According to RPBE, Ti replacing Mo (TiMo) in Mo3Si (trimolybdenum silicide) [Pm-3n, no. 223] (remark: not checked against measurements) has a formation energy relative to that of Ti's most stable site (extreme Mo-rich limit, where a native defect costs no energy) of 0.21 eV, a formation energy relative to that of Ti's most stable site (extreme Si-rich limit, where a native defect costs no energy) of 0.00 eV and a formation energy relative to that of Ti's most stable site (chemical potentials midway between their two extremes) of 0.00 eV.

At the RPBE level, Ti replacing Zr (TiZr) in Al3Zr (zirconium trialuminide) [I4/mmm, no. 139] (D0_23 structure) (remark: not checked against measurements) shows a formation energy relative to that of Ti's most stable site (extreme Al-rich limit, where a native defect costs no energy) of 0.00 eV, a formation energy relative to that of Ti's most stable site (extreme Zr-rich limit, where a native defect costs no energy) of 0.67 eV and a formation energy relative to that of Ti's most stable site (chemical potentials midway between their two extremes) of 0.00 eV.

According to DFT (r2SCAN), Ti on Ni's site in NiAl [Pm-3m] (remark: not checked against measurements; it's magnetic in only some functionals) has a formation energy relative to that of Ti's most stable site (extreme Ni-rich limit, where a native defect costs no energy) of 2.65 eV, a formation energy relative to that of Ti's most stable site (extreme Al-rich limit, where a native defect costs no energy) of 0.59 eV and a formation energy relative to that of Ti's most stable site (chemical potentials midway between their two extremes) of 1.62 eV.

According to DFT (r2SCAN), Ti replacing Al (TiAl) in AlCu [C2/m, no. 12] (Al 2d site, unit cell with β = 125°) (remark: not checked against measurements) has a formation energy relative to that of Ti's most stable site (extreme Cu-rich limit, where a native defect costs no energy) of 0.36 eV, a formation energy relative to that of Ti's most stable site (extreme Al-rich limit, where a native defect costs no energy) of 0.79 eV and a formation energy relative to that of Ti's most stable site (chemical potentials midway between their two extremes) of 0.36 eV.

At the DFT (r2SCAN) level, Ti replacing Si (TiSi) in NbSi2 (niobium disilicide) [P6222, no. 180] (remark: not checked against measurements) shows a formation energy relative to that of Ti's most stable site (extreme Nb-rich limit, where a native defect costs no energy) of 0.00 eV, a formation energy relative to that of Ti's most stable site (extreme Si-rich limit, where a native defect costs no energy) of 5.78 eV and a formation energy relative to that of Ti's most stable site (chemical potentials midway between their two extremes) of 2.37 eV.

According to RPBE, Ti on Si's site in RuSi [Pm-3m] (remark: not checked against measurements) has a formation energy relative to that of Ti's most stable site (extreme Ru-rich limit, where a native defect costs no energy) of 0.00 eV, a formation energy relative to that of Ti's most stable site (extreme Si-rich limit, where a native defect costs no energy) of 0.51 eV and a formation energy relative to that of Ti's most stable site (chemical potentials midway between their two extremes) of 0.00 eV.

At the RPBE level, Ti on Al's site in Al3Sc [Pm-3m] (remark: not checked against measurements; it's magnetic in only some functionals) shows a formation energy relative to that of Ti's most stable site (extreme Al-rich limit, where a native defect costs no energy) of 2.49 eV, a formation energy relative to that of Ti's most stable site (extreme Sc-rich limit, where a native defect costs no energy) of 0.00 eV and a formation energy relative to that of Ti's most stable site (chemical potentials midway between their two extremes) of 1.00 eV.

At the RPBE level, Ti replacing Ni (TiNi) in Ni2Si (dinickel silicide) [Pnma, no. 62] (4c Ni position, closest atom Si at 2.29 Å) (remark: not checked against measurements) shows a formation energy relative to that of Ti's most stable site (extreme Ni-rich limit, where a native defect costs no energy) of 1.64 eV, a formation energy relative to that of Ti's most stable site (extreme Si-rich limit, where a native defect costs no energy) of 0.48 eV and a formation energy relative to that of Ti's most stable site (chemical potentials midway between their two extremes) of 0.48 eV.

According to DFT (PBEsol), Ti replacing Rh (TiRh) in RhSi (rhodium monosilicide) [Pnma, no. 62] (remark: not checked against measurements) has a formation energy relative to that of Ti's most stable site (extreme Rh-rich limit, where a native defect costs no energy) of 3.34 eV, a formation energy relative to that of Ti's most stable site (extreme Si-rich limit, where a native defect costs no energy) of 0.00 eV and a formation energy relative to that of Ti's most stable site (chemical potentials midway between their two extremes) of 0.33 eV.

At the DFT (r2SCAN) level, Ti in an interstitial position (Ti_i) in Al3Ni2 [P-3m1, no. 164] (remark: not checked against measurements) shows a formation energy relative to that of Ti's most stable site (extreme Ni-rich limit, where a native defect costs no energy) of 0.00 eV, a formation energy relative to that of Ti's most stable site (extreme Al-rich limit, where a native defect costs no energy) of 0.00 eV and a formation energy relative to that of Ti's most stable site (chemical potentials midway between their two extremes) of 0.00 eV.